rev-vdW-DF2//r²SCAN+rVV10 run on a-SiO2 with a surface OH coverage of 4.1 per nm², reaction O-H* + Si(nBu)(OH)3 → O-Si(nBu)(OH)2* + H2O (Si(nBu)(OH)3 = butyltrihydroxysilane), 1.45 nm² supercell (remark: r2SCAN+rVV10 missed its lab check on barriers; one patch of a glass that a learned potential made; the slab has a lower form) finished: transition-state energy relative to the adsorbed state = 1.22 eV, ΔETS (vs. separated reactants) = -0.09 eV
r²SCAN+rVV10 run on β-Si3N4(0001) with NH2 and NH coverages of 6.0 and 6.0 nm⁻², etch step (*N)2(*NH)Sn(NH2) + HF(g) + H2O(g) → (*N)2(*NH)SnF + H2O(g) + NH3(g) (HF replacing NH2, with H2O as the proton's relay; Sn in place of the reacting Si atom), 1.50 nm² surface cell (remark: this method missed its lab check on barriers) finished: activation barrier (from an intermediate) = 0.34 eV, transition state energy ETS referenced to the free reactants = -1.15 eV, reverse barrier from an intermediate = 0.63 eV, effective barrier (largest energy rise from an earlier to a later state along the pathway, including desorption) = 1.10 eV
r²SCAN+rVV10 run on otherwise H-saturated 4H-SiC(11-20), reaction SiH4(g) → SiH3* + H* (dissociative adsorption; SiH3 goes to the C atom and H to the Si atom) at two bonded surface atoms (bare Si and bare C), 1.07 nm² surface cell (remark: this method missed its lab check on barriers) finished: forward reaction barrier from the adsorbed state = 0.15 eV, relative energy of the transition state (zero = separated reactants) = -0.24 eV, reverse activation barrier Ea(rev) = 2.48 eV, overall energy barrier (largest rise from any state to a later one) = 0.15 eV
optB88-vdW//r²SCAN+rVV10 run on hydroxylated m-ZrO2(-111), bridging OH coverage 4.5 nm⁻², reaction O-H* + HfCp(OMe)3 → O-Hf(OMe)3* + CpH (HfCp(OMe)3 = (cyclopentadienyl)trimethoxohafnium), 1.33 nm² supercell (remark: r2SCAN+rVV10 missed its lab check on barriers; includes a rearrangement of the surface) finished: transition-state energy relative to the adsorbed state = 0.72 eV
RPBE//r²SCAN+rVV10 run on Si(111), with one Cl on each top Si atom, etch step (*Si)3SiCl + HF(g) → (*Si)2SiClF + *SiH (HF breaking the Si-Si back bond), 1.15 nm² cell (remark: r2SCAN+rVV10 missed its lab check on barriers; a higher saddle may lie on the way; other bonds change too) finished: intrinsic barrier from the adsorbed state = 2.65 eV, apparent activation barrier relative to the separated reactants = 2.66 eV, barrier height for the reverse reaction = 1.78 eV
HSE06-D3(BJ)//r²SCAN+rVV10 run on hydroxylated (001) surface of monoclinic HfO2, bearing 7.6 bridging OH groups per square nanometre, reaction O-H* + O-Hf(NMe2)3* → (O)2Hf(NMe2)2* + HNMe2 (later ligand exchange; following O-H* + Hf(NMe2)4 → O-Hf(NMe2)3* + HNMe2; the grafted Hf is bonded to two O and one OH of the surface), 1.06 nm² surface cell (remark: r2SCAN+rVV10 missed its lab check on barriers) finished: activation energy barrier (Ea) = 0.48 eV, reverse barrier from the adsorbed products = 1.22 eV, overall reaction barrier, maximum energy rise from any state to a subsequent state, including product desorption = 1.25 eV
rev-vdW-DF2//r²SCAN+rVV10 run on fluorinated α-Al2O3(0001), with 10.2 F per nm², ligand transfer F* + Hhfac → hfac* + HF, which hands hfac to a top Al atom (originally bonded to 2 O and 2 F), 1.37 nm² cell (remark: r2SCAN+rVV10 missed its lab check on barriers; the starting site has a lower form) finished: intrinsic barrier from the adsorbed state = 0.72 eV, apparent activation barrier relative to the separated reactants = -0.30 eV, reverse barrier from the adsorbed products = 0.24 eV, overall activation energy with desorption included, taken as the largest climb from any state to a later one = 0.72 eV
HSE06-D3(BJ)//r²SCAN+rVV10 run on Ge(001)-(2×1):H surface, apart from the reacting sites, reaction SiH3* + H* → SiH2* + H2(g) (elimination from an adsorbed fragment; the group's H leaves with the other site's H) at neighbouring atoms of two dimers in one row (Ge-SiH3 and Ge-H), 2.56 nm² surface cell (remark: not checked against measurements; may be too high, as the path was followed without spin) finished: activation energy barrier (Ea) = 2.46 eV
ωB97M-V//r²SCAN+rVV10 run on AlN(10-10), with one NH2 on each top Al and one H on each top N, reaction N-AlMe(OiPr)* + H → N-Al(OiPr)(CH2)* + H2 (hydrogen abstraction by a radical; following N-H* + AlMe2(OiPr) → N-AlMe(OiPr)* + CH4; the grafted Al is bonded to one N and one NH2 of the surface), 0.93 nm² cell (remark: not checked against measurements) finished: forward reaction barrier from the adsorbed state = 0.38 eV, relative energy of the transition state (zero = separated reactants) = 0.34 eV, reverse barrier from the adsorbed products = 0.55 eV
RPBE//r²SCAN+rVV10 run on uncovered Ir(111) surface, reaction Me* → CH2* + H* (ligand's decomposition on a metal; following CH4 → Me* + H), 1.02 nm² surface cell finished: activation energy barrier (Ea) = 0.50 eV, reverse activation barrier Ea(rev) = 0.31 eV
RPBE//r²SCAN+rVV10 run on Ge(001)-(2×1):H surface, apart from the reacting sites, reaction SiH2Cl2(g) → SiH2Cl* + Cl* (dissociative adsorption; SiH2Cl goes to the Ge atom and Cl to the Si atom) at the two atoms of one dimer (bare Ge and bare Si), 2.56 nm² surface cell (remark: r2SCAN+rVV10 missed its lab check on barriers; a barrierless path may exist) finished: forward reaction barrier from the adsorbed state = 0.22 eV, relative energy of the transition state (zero = separated reactants) = 0.34 eV, reverse activation barrier Ea(rev) = 1.54 eV, overall energy barrier (largest rise from any state to a later one) = 0.34 eV
HSE06-D3(BJ)//r²SCAN+rVV10 run on hydroxylated β-Ga2O3(010) with a terminal-OH coverage of 5.8 per nm² and a bridging-OH coverage of 5.8 per nm², reaction O-GaMe2* → O-Ga(CH2)* + CH4 (hydrogen transfer between ligands; following O-H* + GaMe3 → O-GaMe2* + CH4; the grafted Ga is bonded to one O and one OH of the surface), 1.37 nm² surface cell (remark: not checked against measurements; a lower path may exist; other bonds change too) finished: activation energy barrier (Ea) = 2.86 eV, reverse barrier from the adsorbed products = 2.72 eV
HSE06-D3(BJ)//r²SCAN+rVV10 run on strained Si0.75Ge0.25(001)-(2×1):H, lattice-matched in plane to Si (strain −1.0%), reaction H* + H* → H2(g) (recombinative desorption) at neighbouring atoms of two dimers in one row (Ge-H and Ge-H), 2.36 nm² surface cell (remark: r2SCAN+rVV10 missed its lab check on barriers; one random arrangement of the alloy) finished: activation energy barrier (Ea) = 1.73 eV, reverse barrier from the adsorbed products = 0.02 eV, overall reaction barrier, maximum energy rise from any state to a subsequent state, including product desorption = 1.79 eV
PBE0-D3(BJ) on r²SCAN+rVV10 geometries run on organosilicate glass (SiCOH) in porous form (methyl:Si = 2:3, cell formula Si27C18O45H54), reaction Si-CH3 + NH3 → Si-NH2 + CH4 of one molecule with one Si-CH3 bond, for the bond that gave the lowest TS in the search (remark: barely checked against measurements; the glass is a bond-switching model; probably about 0.2 eV too low, to judge by coupled cluster on molecules) finished: Ea (from the molecule's lowest state next to the bond) = 2.37 eV
r²SCAN+rVV10 run on pristine TiN(100), reaction GaCl3 → GaCl2* + Cl*, 1.16 nm² supercell (remark: this method missed its lab check on barriers; a higher saddle may lie on the way; other bonds change too; the adsorbed molecule has a nearly broken bond; the saddle may be that of another motion) finished: transition-state energy relative to the adsorbed state = 0.36 eV